{"compound": "m-hafnium dioxide", "system": "oxygen vacancy adjacent to a nitrogen-on-oxygen substitution, on O bonded to 4 Hf at 2.20 Å on average and O bonded to 3 Hf at 2.08 Å on average, magnetization 1 μB per cell at charge 0 and 0 μB per cell at charge -1, not the lowest-energy form at charge -1", "method": "r2SCAN", "remark": "the host also self-traps holes; such values missed their lab check", "emission width at 0 K (hole capture at charge -1) [eV]": 0.47}
{"compound": "the reaction Al(CH3)2Cl* → Al(CH3)Cl* + CH3* on Al-terminated Al3Ta(110) precovered with 8.6 CH3O per nm²", "system": "1.4 nm² cell", "method": "RPBE//rev-vdW-DF2", "remark": "an adsorbed state may be short-lived; the layer has a lower arrangement that the search missed; the surface itself rearranges; the layer rearranges into a higher form than its reference, and a lower one may exist; the reactant is unbound in this method, so this means little", "activation barrier from the adsorbed reactant [eV]": 2.51}
{"compound": "Zr2Al2O7 (amorphous)", "system": "one triplet O2 molecule", "method": "rev-vdW-DF2 on r2SCAN+rVV10 geometries", "remark": "not checked against measurements; a learned potential made the glass; the search can miss sites where the gas takes an electron or reacts; in some cells the gas is partly an ion, which semilocal DFT favours, or some of the gas's spin passes to the glass", "solution energy at the lowest site (from the free gas, negative if bound, median over 5 cells) [eV]": 0.88}
{"compound": "initially bare amorphous InGaZnO4, then modified (O replaced by 2 F: 0.9 per nm²)", "system": "recoil ejection of GaF from the surface, kick along the outward normal to the group GaF as a whole with ligands that it shared with its neighbours, which has 3 Ga-O, 1 Ga-F and 1 F-In bonds to the surface and whose Ga lies 1.48 Å below the highest atom, 1.16 nm² cell at 0 K, one trajectory after a recoil of 17.18 eV, the departing fragment being the kicked atoms with any ligands that hung on them, less any that have broken away", "method": "r2SCAN molecular dynamics", "remark": "a learned potential made the glass", "greatest force pulling the departing fragment back [eV/Å]": 5.33, "rise of the departing fragment at the greatest force [Å]": 2.48}
{"compound": "hexagonal lanthanum(III) oxide", "system": "germanium-on-lanthanum substitution adjacent to an aluminum-on-lanthanum substitution, charge 0, spin 1/2, about C1 symmetry, nucleus: O with 1 Ge at 1.83 Å, 1 Al at 1.86 Å and 2 La at 2.63 to 2.64 Å, 1.83 Å from the atom with the most spin", "method": "DD-PBE0 on HSE06 geometries", "remark": "this charge is never the stable one", "isotropic ¹⁷O hyperfine coupling a [MHz]": -60.3, "axial ¹⁷O hyperfine coupling b (A∥ = a + 2b) [MHz]": -12.9, "quadrupole coupling eQVzz/h of ¹⁷O [MHz]": -4.94, "net spin on the atom (in its Voronoi cell) [electrons]": 0.078}
{"compound": "V_O defect in the interface region of HfO2 on Si(001)", "system": "2.7 Å into the amorphous HfO2 from interface 1, the upper (001) face of Si against HfO2, total charge 0, reaction: the O vacancy + H2 → 2 H on its cations", "method": "HSE06", "remark": "one path at one site in one model; the start was held apart, and is no minimum; the H2 is bound to the site; not checked against measurements", "energy of the initial state relative to the neutral site alone and H2 in the gas [eV]": 0.65}
{"compound": "slab model of the monoclinic ZrO2 (-111) surface (P21/c, free-standing, 6 cation layers)", "system": "with 2 H2O taken up on each face, doped with 1 Si for Zr per 44 Å² cell, dopants in the second cation layer", "method": "one-shot HSE06 on r2SCAN+rVV10 orbitals and geometries", "remark": "not checked against measurements; sensitive to the arrangement of H; the k-mesh can miss a band edge", "ionisation energy (face near the dopants) [eV]": 6.79, "ionisation energy (far face) [eV]": 7.37, "electron affinity (face near the dopants) [eV]": 1.45, "electron affinity (far face) [eV]": 2.03, "calculated band gap (counting any surface states) [eV]": 5.3}
{"compound": "β-Si3N4(0001) with Si–H and NH densities of 6.0 and 6.0 nm⁻²", "system": "recoil ejection of H from the surface, H knocked outward at 0° to the surface normal, starting 0.37 Å below the highest atom, 1 H-N bond to the substrate, 1.50 nm² supercell at 0 K", "method": "r2SCAN", "remark": "not checked against measurements", "frozen-atom removal energy (to take neutral H far away with every atom frozen) [eV]": 4.82}
{"compound": "freestanding (110)-oriented film of rocksalt ZnO (Fm-3m, 10 cation layers thick)", "system": "double-sided adsorption, 3 H2O per side per (2×2) cell of 51 Å²", "method": "r2SCAN+rVV10", "remark": "not checked against measurements; sensitive to the arrangement of H", "magnitude of the difference between its faces' vacuum levels [eV]": 0.00, "change in ionisation energy from the bare film (from the bulk band edge, mean of both faces) [eV]": -1.10}
{"compound": "a-InGaZnO (In:Ga:Zn = 2:3:1)", "system": "O atom (neighbours In at 2.08 Å (which has 6 O), In at 2.13 Å (5 O), In at 2.14 Å (6 O)), quenched structure 1, no defects, broadening of 1 eV, energy axis shifted so the ZnO peak matches experiment", "method": "r2SCAN with a full core hole", "remark": "such values missed their lab check; a learned potential made the glass", "onset of the O K-edge absorption (where the cross-section reaches 0.25 Mb) [eV]": 531.14, "centroid of the O K-edge absorption (over 528 to 548 eV) [eV]": 538.26, "peak energy of the O K-edge absorption (1st of 2 peaks) [eV]": 532.5, "peak energy of the O K-edge absorption (2nd of 2 peaks) [eV]": 536.4}
{"compound": "Si–N bond cleavage by aqueous H2PO4⁻ in the silicon nitride cluster model Si(NHSiH3)(OH)2-NHSiH3", "system": "with 3 extra explicit water molecules and 1 M etchant, via an associative route", "method": "ωB97M-V/SMD//B3LYP-D4", "remark": "this method missed its lab check", "Gibbs energy of the reactant complex relative to the separated reactants (25 °C) [kJ/mol]": 10.0, "Gibbs energy of the first transition state relative to the separated reactants (Si-O forms, 25 °C) [kJ/mol]": 55.9, "Gibbs energy of the intermediate relative to the separated reactants (adduct, 25 °C) [kJ/mol]": -1.7, "Gibbs energy of the second transition state relative to the separated reactants (Si-N breaks, 25 °C) [kJ/mol]": 2.1, "Gibbs energy of the product complex relative to the separated reactants (25 °C) [kJ/mol]": -29.8}
{"compound": "diamond cubic silicon", "space_group": "Fd-3m", "system": "oxygen interstitial adjacent to a fluorine interstitial, net magnetization 1 μB (q = 0), 0 μB (q = -1), metastable geometry for q = 0", "method": "HISS", "remark": "one charge is never the lowest (negative U)", "mass-weighted displacement ΔQ between the charge states (0/-1) [amu^½ Å]": 2.31, "largest displacement of an atom between the charge states (0/-1) [Å]": 0.27}